Simulation summary

PBE gives Sn2Cu3Ni3 (Pmm2) (-1% biaxial strain in the (001) plane) a lattice constant a of 4.265 Å, a lattice constant b of 5.375 Å, a lattice constant c of 4.746 Å, a density of 9.220 g/cm³, a mean distance to the nearest neighbour of 2.602 Å and a shortest distance from Cu to its first shell of neighbours of 2.549 Å.
PBE gives Ga4P3As (Amm2) (at 3 GPa) a lattice constant a of 3.887 Å, a lattice constant b of 7.772 Å, a lattice constant c of 10.98 Å, a density of 4.472 g/cm³, a mean distance to the nearest neighbour of 2.366 Å and a shortest distance from As to its first shell of neighbours of 2.413 Å.
PBE+D3(BJ) predicts that W3NbS8 (P-6m2) (at 1 GPa) has a lattice constant a of 3.179 Å, a lattice constant c of 23.80 Å, a density of 7.184 g/cm³, a mean distance to the nearest neighbour of 2.417 Å, a shortest distance from W to its first shell of neighbours of 2.410 Å and a longest distance from W to its first shell of neighbours of 2.410 Å.
PBEsol predicts that HfNbCN (R3m) (+3% biaxial strain in the (0001) plane) has a lattice constant a of 3.259 Å, a lattice constant c of 15.22 Å, a density of 10.58 g/cm³, a mean distance to the nearest neighbour of 2.257 Å, a shortest distance from C to its first shell of neighbours of 2.238 Å and a longest distance from C to its first shell of neighbours of 2.273 Å.
PBE+D3(BJ) gives ordered W0.5Mo0.5STe (P-6m2) (+0.5% uniaxial strain along [0001]) a lattice constant a of 3.315 Å, a lattice constant c of 12.93 Å, a density of 8.084 g/cm³, a mean distance to the nearest neighbour of 2.572 Å, a shortest distance from W to its first shell of neighbours of 2.703 Å and a longest distance from W to its first shell of neighbours of 2.703 Å.
PBE predicts that Pt2Fe21C6 (Fm-3m) has a lattice constant a of 10.55 Å.
PBEsol predicts that Ni3Pd2PtCo2 (Pmm2) has a lattice constant a of 3.596 Å, a lattice constant b of 3.686 Å, a lattice constant c of 7.346 Å, a density of 11.97 g/cm³, a mean distance to the nearest neighbour of 2.532 Å and a shortest distance from Ni to its first shell of neighbours of 2.515 Å.
LDA gives PbCsI3 (Pm-3m) (at 2 GPa) a lattice constant a of 5.968 Å, a density of 5.632 g/cm³ and a mean distance to the nearest neighbour of 3.231 Å. In experiments on PbCsI3 (cubic perovskite, Pm-3m) at ambient pressure, a = 6.289 Å.
PBEsol predicts that In2GaAl2P5 (Cm) (+0.75% biaxial strain in the (100) plane) has a lattice constant a of 13.17 Å, a lattice constant b of 4.002 Å, a lattice constant c of 9.820 Å, a density of 3.762 g/cm³, a mean distance to the nearest neighbour of 2.404 Å and a shortest distance from In to its first shell of neighbours of 2.522 Å.
PBE gives Co3IrRu3 (P3m1) a lattice constant a of 2.672 Å, a lattice constant c of 29.02 Å, a density of 12.45 g/cm³, a mean distance to the nearest neighbour of 2.553 Å, a shortest distance from Ru to its first shell of neighbours of 2.541 Å and a longest distance from Ru to its first shell of neighbours of 2.672 Å.
PBE predicts that ordered Sn0.3Ge0.3Si0.4 (Imm2) (+1.5% uniaxial strain along [010]) has a lattice constant a of 4.125 Å, a lattice constant b of 4.241 Å, a lattice constant c of 29.60 Å, a density of 4.403 g/cm³, a mean distance to the nearest neighbour of 2.512 Å and a shortest distance from Sn to its first shell of neighbours of 2.597 Å.
PBEsol gives TlYBr4 (Cmmm) (+0.75% uniaxial strain along [001]) a lattice constant a of 10.18 Å, a lattice constant b of 10.44 Å, a lattice constant c of 4.256 Å, a density of 4.501 g/cm³, a mean distance to the nearest neighbour of 2.833 Å and a shortest distance from Br to its first shell of neighbours of 2.718 Å.
PBE gives MoPtPb2F12 (C2/m) a lattice constant a of 6.894 Å, a lattice constant b of 7.452 Å, a lattice constant c of 10.10 Å, a density of 6.211 g/cm³, a mean distance to the nearest neighbour of 2.039 Å and a β of the conventional cell of 105.9 °.
PBE predicts that a nanosheet of MoTe2 has a lattice constant a of 3.545 Å, a mean distance to the nearest neighbour of 2.730 Å and a height between the outermost atoms of 3.613 Å.
rev-vdW-DF2 gives WMoTe4 (P-6m2) (-1.6% biaxial strain in the (0001) plane) a lattice constant a of 3.478 Å, a lattice constant c of 14.21 Å, a density of 8.816 g/cm³, a mean distance to the nearest neighbour of 2.725 Å, a shortest distance from W to its first shell of neighbours of 2.728 Å and a longest distance from W to its first shell of neighbours of 2.728 Å.
PBEsol gives NiCo2Ru (P3m1) a lattice constant a of 2.550 Å, a lattice constant c of 7.987 Å, a density of 10.25 g/cm³ and a mean distance to the nearest neighbour of 2.444 Å.
r²SCAN predicts that ordered Ta0.5Nb0.5P (Imm2) (+4.5% uniaxial strain along [010]) has a lattice constant a of 3.273 Å, a lattice constant b of 3.486 Å, a lattice constant c of 11.29 Å, a density of 8.656 g/cm³, a mean distance to the nearest neighbour of 2.540 Å and a shortest distance from P to its first shell of neighbours of 2.521 Å.
LDA predicts that rutile MgF2 (P42/mnm) (started as rutile) has a lattice constant a of 4.549 Å, a lattice constant c of 3.011 Å, a density of 3.321 g/cm³, a mean distance to the nearest neighbour of 1.949 Å and a shortest distance from Mg to another atom of 1.949 Å. When it is measured, a = 4.63, c = 3.05 Å (tetragonal, 298 K) and the density is 3.18 g/cm³ (Irtran 1).
PBE+D3(BJ) gives VMo3S8 (P-6m2) a lattice constant a of 3.148 Å, a lattice constant c of 23.86 Å, a density of 4.828 g/cm³ and a mean distance to the nearest neighbour of 2.386 Å.
PBE predicts that Fe2CoPdNi4 (C2/m) (+1.5% uniaxial strain along [010]) has a lattice constant a of 7.092 Å, a lattice constant b of 7.301 Å, a lattice constant c of 5.083 Å, a density of 9.001 g/cm³, a mean distance to the nearest neighbour of 2.542 Å and a shortest distance from Pd to its first shell of neighbours of 2.542 Å.
PBEsol gives AlSc2N3 (C2/c) a lattice constant a of 5.309 Å, a lattice constant b of 9.282 Å, a lattice constant c of 5.316 Å, a density of 4.257 g/cm³, a mean distance to the nearest neighbour of 2.125 Å and a β of the conventional cell of 108.8 °.
PBEsol predicts that ordered CuIn0.75Al0.25O2 (C2/m) has a lattice constant a of 11.61 Å, a lattice constant b of 3.181 Å, a lattice constant c of 11.18 Å, a density of 6.135 g/cm³, a mean distance to the nearest neighbour of 1.898 Å and a β of the conventional cell of 98.62 °.
PBE gives NiPtRu2Ge4 (Pm) (-0.8% biaxial strain in the (001) plane) a lattice constant a of 5.657 Å, a lattice constant b of 3.232 Å, a lattice constant c of 6.565 Å, a density of 10.32 g/cm³, a mean distance to the nearest neighbour of 2.447 Å and a shortest distance from Ge to its first shell of neighbours of 2.405 Å.
PBEsol predicts that NiPtSi (F-43m) (at 2.5 GPa) has a lattice constant a of 5.523 Å, a density of 11.12 g/cm³, a mean distance to the nearest neighbour of 2.391 Å, a shortest distance from Si to its first shell of neighbours of 2.391 Å, a longest distance from Si to its first shell of neighbours of 2.391 Å and a change in volume of -1.236 %.